First-principles data

We ran rVV10 on SiH2Br2 (C2/c, monoclinic) (at 4 GPa) and found that its harmonic average of the effective mass of holes over crystal directions is 1.226 m₀.
We ran MACE-MPA-0 (machine-learned potential) on TiV5W2 (I4/mmm) and found that its isotropic shear modulus μ (Hill approximation) is 46.20 GPa, its VRH Young's modulus is 128.8 GPa, its single-crystal elastic constant C11 is 302.7 GPa, its single-crystal elastic constant C12 is 147.6 GPa, its single-crystal elastic constant C13 is 153.0 GPa and its single-crystal elastic constant C33 is 319.4 GPa.
When Hf3ZrO8 (P-4m2, tetragonal) (biaxial ε_∥ = -1%, (110) plane) is calculated with optB88-vdW, the strain energy is 2.998 meV per atom and the mean in-plane stress (negative in compression) is -4.476 GPa.
We ran DFT (PBEsol) on dihafnium silicide (Hf2Si) (I4/mcm, tetragonal) (uniaxial strain ε = -1.5% along [100]) and found that its DOS within ~0.2 eV of E_F is 0.416 states/eV per atom, its strain energy is 2.988 meV per atom and its uniaxial stress (tension positive) is -3.445 GPa.
When C4H9As7 (P21/m, monoclinic) is calculated with MS0 (remark: doubtful: it includes the strain energy of another functional's geometry), the E_f is 0.24 eV/atom.
We ran DFT (PBEsol) on ZrMo2 (Fd-3m, cubic) (keeping the ZrCo2 lattice) and found that its incompressibility is 554 GPa. Experimentally, unstrained ZrMo2 (C15, Fd-3m) has a bulk modulus of 200.4 GPa (sample with 5% Mo second phase, 0.7% porosity, ultrasonic velocities).
When PtCu5Al (R3m, rhombohedral) is calculated with DFT (r2SCAN), the cell volume per atom is 12.7 Å^3/atom.
We ran hybrid DFT (HSE06) on MgZrSi2O7 (C2, monoclinic) and found that its conduction-band effective mass is 1.20 m₀.